Calculated properties

ZrSi2-type LuGe2, crystal structure from r2SCAN, cell edges c, a, b in order of increasing length; r2SCAN+SOC; ballistic conductance per area (across the (001) plane) 0.710 ×10¹⁵ S/m²; ballistic conductance per area (across the (100) plane) 0.606 ×10¹⁵ S/m²; ballistic conductance per area (across the (010) plane) 0.385 ×10¹⁵ S/m²; ballistic conductance per area (across the (110) plane) 0.598 ×10¹⁵ S/m²; ballistic conductance per area (across the (101) plane) 0.636 ×10¹⁵ S/m²; ballistic conductance per area (across the (011) plane) 0.699 ×10¹⁵ S/m²
BaMg2Pb2 (P4/nmm, no. 129), r2SCAN-optimized geometry; r2SCAN+SOC; ballistic conductance per area (across the (001) plane) 0.0432 ×10¹⁵ S/m²; ballistic conductance per area (across the (100) plane) 0.281 ×10¹⁵ S/m²; ballistic conductance per area (across the (110) plane) 0.239 ×10¹⁵ S/m²; ballistic conductance per area (across the (101) plane) 0.261 ×10¹⁵ S/m²; ballistic conductance per area (across the (111) plane) 0.231 ×10¹⁵ S/m²
YVB4 (Pbam, no. 55), crystal structure from r2SCAN, cell edges c, a, b in order of increasing length; r²SCAN; ballistic conductance per area (across the (001) plane) 0.207 ×10¹⁵ S/m²; ballistic conductance per area (across the (100) plane) 0.121 ×10¹⁵ S/m²; ballistic conductance per area (across the (010) plane) 0.173 ×10¹⁵ S/m²; ballistic conductance per area (across the (110) plane) 0.137 ×10¹⁵ S/m²; ballistic conductance per area (across the (101) plane) 0.191 ×10¹⁵ S/m²; ballistic conductance per area (across the (011) plane) 0.206 ×10¹⁵ S/m²
MgCu2-type SrAl2 (Fd-3m, no. 227), r2SCAN-optimized geometry; r2SCAN+SOC; ballistic conductance per area (across the (001) plane) 0.583 ×10¹⁵ S/m²; ballistic conductance per area (across the (110) plane) 0.559 ×10¹⁵ S/m²; ballistic conductance per area (across the (111) plane) 0.543 ×10¹⁵ S/m²
Y2MgCu2 (P4/mbm, no. 127), r2SCAN-optimized geometry; GGA-PBEsol; ballistic conductance per area (across the (001) plane) 0.531 ×10¹⁵ S/m²; ballistic conductance per area (across the (100) plane) 0.605 ×10¹⁵ S/m²; ballistic conductance per area (across the (110) plane) 0.592 ×10¹⁵ S/m²; ballistic conductance per area (across the (101) plane) 0.589 ×10¹⁵ S/m²; ballistic conductance per area (across the (111) plane) 0.602 ×10¹⁵ S/m²
LaAu (Pnma, no. 62), r2SCAN-relaxed structure, b < c < a; GGA-PBEsol; ballistic conductance per area (across the (001) plane) 0.320 ×10¹⁵ S/m²; ballistic conductance per area (across the (100) plane) 0.295 ×10¹⁵ S/m²; ballistic conductance per area (across the (010) plane) 0.284 ×10¹⁵ S/m²; ballistic conductance per area (across the (110) plane) 0.294 ×10¹⁵ S/m²; ballistic conductance per area (across the (101) plane) 0.329 ×10¹⁵ S/m²; ballistic conductance per area (across the (011) plane) 0.298 ×10¹⁵ S/m²
NbNiP2 (Pnma), r2SCAN structure, axes b < a < c; LAK; ballistic conductance per area (across the (001) plane) 0.251 ×10¹⁵ S/m²; ballistic conductance per area (across the (100) plane) 0.304 ×10¹⁵ S/m²; ballistic conductance per area (across the (010) plane) 0.278 ×10¹⁵ S/m²; ballistic conductance per area (across the (110) plane) 0.296 ×10¹⁵ S/m²; ballistic conductance per area (across the (101) plane) 0.305 ×10¹⁵ S/m²; ballistic conductance per area (across the (011) plane) 0.276 ×10¹⁵ S/m²
Ca3Pd2 (R-3, no. 148), r2SCAN-optimized geometry; r²SCAN; ballistic conductance per area (across the (0001) plane) 0.272 ×10¹⁵ S/m²; ballistic conductance per area (across the (10-10) plane) 0.225 ×10¹⁵ S/m²; ballistic conductance per area (across the (11-20) plane) 0.225 ×10¹⁵ S/m²; ballistic conductance per area (across the (10-11) plane) 0.233 ×10¹⁵ S/m²
KHg2 (Imma, no. 74), r2SCAN-relaxed structure, a < b < c; HSE; ballistic conductance per area (across the (111) plane) 0.422 ×10¹⁵ S/m²
RhGa3 (Cmcm, no. 63), r2SCAN cell and atomic positions, with b > c > a; GGA-PBEsol; ballistic conductance per area (across the (111) plane) 0.427 ×10¹⁵ S/m²
Mo2RuB2 (Pnnm, no. 58), crystal structure from r2SCAN, cell edges c, a, b in order of increasing length; GGA-PBEsol; ballistic conductance per area (across the (111) plane) 0.691 ×10¹⁵ S/m²
PtTe2 (P-3m1), r2SCAN structure; GGA-PBEsol (remark: without dispersion, so weakly bound layers or chains may lie too far apart); ballistic conductance per area (across the (0001) plane) 0.366 ×10¹⁵ S/m²; ballistic conductance per area (across the (10-10) plane) 0.355 ×10¹⁵ S/m²; ballistic conductance per area (across the (11-20) plane) 0.360 ×10¹⁵ S/m²; ballistic conductance per area (across the (10-11) plane) 0.357 ×10¹⁵ S/m²
Sr3In11 (Immm), r2SCAN structure, axes a < b < c; LAK; ballistic conductance per area (across the (111) plane) 0.381 ×10¹⁵ S/m²
BaAg2Ge2 (I4/mmm, no. 139), r2SCAN-optimized geometry; GGA-PBEsol; ballistic conductance per area (across the (001) plane) 0.596 ×10¹⁵ S/m²; ballistic conductance per area (across the (100) plane) 0.439 ×10¹⁵ S/m²; ballistic conductance per area (across the (110) plane) 0.431 ×10¹⁵ S/m²; ballistic conductance per area (across the (101) plane) 0.467 ×10¹⁵ S/m²; ballistic conductance per area (across the (111) plane) 0.449 ×10¹⁵ S/m²
B2 PdCu, r2SCAN-optimized geometry; LAK; ballistic conductance per area (across the (001) plane) 0.742 ×10¹⁵ S/m²; ballistic conductance per area (across the (110) plane) 0.639 ×10¹⁵ S/m²; ballistic conductance per area (across the (111) plane) 0.672 ×10¹⁵ S/m²
half-Heusler MgCuSn; GGA-PBEsol (remark: not checked against measurements); ballistic conductance per area (across the (001) plane) 0.711 ×10¹⁵ S/m²; ballistic conductance per area (across the (110) plane) 0.692 ×10¹⁵ S/m²; ballistic conductance per area (across the (111) plane) 0.718 ×10¹⁵ S/m²; ballistic conductance per area (mean over all planes) 0.707 ×10¹⁵ S/m²
D024 TiPt3 (P63/mmc, no. 194), r2SCAN-optimized geometry; GGA-PBEsol; ballistic conductance per area (across the (0001) plane) 0.126 ×10¹⁵ S/m²; ballistic conductance per area (across the (10-10) plane) 0.0982 ×10¹⁵ S/m²; ballistic conductance per area (across the (11-20) plane) 0.0984 ×10¹⁵ S/m²; ballistic conductance per area (across the (10-11) plane) 0.111 ×10¹⁵ S/m²
Y3Au2 (P4/mbm, no. 127), r2SCAN-optimized geometry; GGA-PBEsol; ballistic conductance per area (across the (001) plane) 0.376 ×10¹⁵ S/m²; ballistic conductance per area (across the (100) plane) 0.315 ×10¹⁵ S/m²; ballistic conductance per area (across the (110) plane) 0.300 ×10¹⁵ S/m²; ballistic conductance per area (across the (101) plane) 0.374 ×10¹⁵ S/m²; ballistic conductance per area (across the (111) plane) 0.368 ×10¹⁵ S/m²
Y3Ag3Ga8 (Immm, no. 71), r2SCAN-relaxed structure, a < b < c; HSE; ballistic conductance per area (across the (001) plane) 0.228 ×10¹⁵ S/m²; ballistic conductance per area (across the (100) plane) 0.245 ×10¹⁵ S/m²; ballistic conductance per area (across the (010) plane) 0.162 ×10¹⁵ S/m²; ballistic conductance per area (across the (110) plane) 0.236 ×10¹⁵ S/m²; ballistic conductance per area (across the (101) plane) 0.242 ×10¹⁵ S/m²; ballistic conductance per area (across the (011) plane) 0.202 ×10¹⁵ S/m²
LuNi2 Laves phase, r2SCAN-optimized geometry; r2SCAN+SOC; ballistic conductance per area (across the (001) plane) 0.461 ×10¹⁵ S/m²; ballistic conductance per area (across the (110) plane) 0.482 ×10¹⁵ S/m²; ballistic conductance per area (across the (111) plane) 0.492 ×10¹⁵ S/m²
BaMg4Si3 (P4/mmm), r2SCAN structure; HSE (remark: its Fermi surface is small, so slight doping could change this greatly); ballistic conductance per area (across the (001) plane) 0.0345 ×10¹⁵ S/m²; ballistic conductance per area (across the (100) plane) 0.0498 ×10¹⁵ S/m²; ballistic conductance per area (across the (110) plane) 0.0529 ×10¹⁵ S/m²; ballistic conductance per area (across the (101) plane) 0.0495 ×10¹⁵ S/m²; ballistic conductance per area (across the (111) plane) 0.0514 ×10¹⁵ S/m²
Zr5Sb3Se (P63/mcm), r2SCAN structure; GGA-PBEsol; ballistic conductance per area (across the (0001) plane) 0.479 ×10¹⁵ S/m²; ballistic conductance per area (across the (10-10) plane) 0.324 ×10¹⁵ S/m²; ballistic conductance per area (across the (11-20) plane) 0.328 ×10¹⁵ S/m²; ballistic conductance per area (across the (10-11) plane) 0.431 ×10¹⁵ S/m²
Pb2Bi2Te5 (P-3m1, no. 164), r2SCAN-optimized geometry; r²SCAN (remark: without dispersion, so weakly bound layers or chains may lie too far apart; its Fermi surface is small, so slight doping could change this greatly; it has a gap, or nearly one, in some functional, so may be no metal); ballistic conductance per area (across the (0001) plane) 0.0132 ×10¹⁵ S/m²; ballistic conductance per area (across the (10-10) plane) 0.0263 ×10¹⁵ S/m²; ballistic conductance per area (across the (11-20) plane) 0.0266 ×10¹⁵ S/m²; ballistic conductance per area (across the (10-11) plane) 0.0259 ×10¹⁵ S/m²
Hf2Pt3 (I4/mmm, no. 139), r2SCAN-optimized geometry; LAK (remark: the lattice has imaginary phonons at 295 K in one or more functionals); ballistic conductance per area (across the (001) plane) 0.421 ×10¹⁵ S/m²; ballistic conductance per area (across the (100) plane) 0.582 ×10¹⁵ S/m²; ballistic conductance per area (across the (110) plane) 0.632 ×10¹⁵ S/m²; ballistic conductance per area (across the (101) plane) 0.580 ×10¹⁵ S/m²; ballistic conductance per area (across the (111) plane) 0.629 ×10¹⁵ S/m²